First-principles data

At the DFT (r2SCAN) level, Cd incorporated on the Ag sublattice in Sr$_{4}$PtAg (P4/mmm, #123) (1 in every 4 substituted) shows a substitution energy of 0.17 eV.
According to DFT-PBEsol, Ge incorporated on the Sn sublattice in Hf$_{2}$Sn (I4/mcm, #140) (1 in every 8 substituted) has a substitution energy of -1.00 eV.
According to SevenNet-l3i5+D3(BJ) (machine-learned potential), Ge incorporated on the P sublattice in CsRbCd$_{2}$P$_{2}$ (P$\bar{3}$m1, #164) (1 in every 8 substituted) has a substitution energy of 0.98 eV.
According to LAK, Ag incorporated on the Mg sublattice (6-fold site) in CaMg$_{4}$Rh (Pmma, #51) (1 in every 16 substituted) (remark: doubtful: it includes the strain energy of another functional's geometry) has a substitution energy of 0.34 eV.
According to r²SCAN+D3(BJ), In incorporated on the Ge sublattice in copper germanium sulphide (Cu$_{2}$GeS$_{3}$) (Cmc2$_{1}$, #36) (1 in every 6 substituted) (remark: doubtful: it includes the strain energy of another functional's geometry) has a substitution energy of -0.59 eV.
According to r²SCAN+D3(BJ), As substituting for Se in SbSeCl (P63mc) (1 in 18) has a substitution energy of 1.35 eV.
According to DFT (r2SCAN), O substituting for H (1-fold site) in Ca4Rh3H12 (Im-3m) (1 in 24) (remark: doubtful) has a substitution energy of -3.77 eV.
According to DFT (LDA), Sb incorporated on the Hg sublattice (site 4 of 4) in Hg$_{7}$STe$_{6}$ (I$\bar{4}$m2, #119) (1 in every 14 substituted) (remark: doubtful) has a substitution energy of 1.62 eV.
According to rev-vdW-DF2, W substituting for Sc (5-fold site) in Sc8Ru2Al (Cm) (1 in 24) (remark: doubtful: it includes the strain energy of another functional's geometry) has a substitution energy of 1.75 eV.
According to hybrid DFT (HSE06), Zr incorporated on the Ta sublattice in Au$_{3}$TaSe$_{4}$ (P$\bar{4}$3m, #215) (1 in every 4 substituted) (remark: doubtful: it includes the strain energy of another functional's geometry) has a substitution energy of -0.74 eV.
According to DFT (r2SCAN), Cr incorporated on the Fe sublattice in CuAl2-type iron digermanide (1 in every 8 substituted) (remark: doubtful) has a substitution energy of 0.12 eV.
According to DFT (r2SCAN), S incorporated on the N sublattice (next to 1 Al and 3 Ga) in InGa$_{5}$Al$_{2}$N$_{8}$ (P$\bar{4}$m2, #115) (1 in every 16 substituted) (remark: doubtful) has a substitution energy of 2.01 eV.
At the vdW-DF2 level, In incorporated on the Ga sublattice (4-fold site) in Sr$_{2}$Au$_{4}$Ga$_{3}$Ge (C222, #21) (1 in every 9 substituted) (remark: doubtful: it relaxed to a cell whose proportions differ from the given one's by over 8%) shows a substitution energy of 0.11 eV.
According to DFT-PBEsol, Cu incorporated on the Pt sublattice in BaPtGe$_{3}$ (I4mm, #107) (1 in every 5 substituted) has a substitution energy of 1.45 eV.
According to r²SCAN+D3(BJ), As substituting for Se (site 3 of 7) in In2Ga6Se7S (P3m1) (1 in 21) has a substitution energy of 1.58 eV.
According to SOGGA11, Ni substituting for Rh in RhSi2 (C2/m) (1 in 12) (remark: doubtful: it includes the strain energy of another functional's geometry) has a substitution energy of 0.78 eV.
At the BLYP level, Cd substituting for Ga (site 3 of 4) in InGa2P3 (P3m1) (1 in 12) (remark: doubtful: it includes the strain energy of another functional's geometry) shows a substitution energy of 0.99 eV.
According to MACE-MPA-0 (machine-learned potential), Cu substituting for Nb in A15 Nb3Sn (Pm-3n) (1 in 24) has a substitution energy of 1.14 eV.
At the PET-OMat-S (machine-learned potential) level, Ni substituting for Ag in CaAgZnSi2 (I-4m2) (1 in 5) shows a substitution energy of -0.89 eV.
According to DFT (r2SCAN), Ni incorporated on the Pd sublattice (site 1 of 2) in Pd$_{3}$Au$_{12}$In (P4/mmm, #123) (1 in every 6 substituted) has a substitution energy of 0.89 eV.
At the hybrid DFT (HSE06) level, Sn substituting for Ga in LaZrNi4Ga2 (P-6m2) (1 in 8) shows a substitution energy of 0.22 eV.
At the r²SCAN+D3(BJ) level, Ir incorporated on the vanadium sublattice (4-fold site) in beta-vanadia (1 in every 8 substituted) (remark: doubtful) shows a substitution energy of 7.13 eV.
According to MACE-MPA-0 (machine-learned potential), As incorporated on the Fe sublattice in FeAl$_{6}$ (Cmcm, #63) (1 in every 4 substituted) has a substitution energy of 2.67 eV.
According to PET-OMat-S (machine-learned potential), Bi incorporated on the Ba sublattice in Ba$_{2}$LaTaO$_{6}$ (R$\bar{3}$, #148) (1 in every 6 substituted) has a substitution energy of 5.48 eV.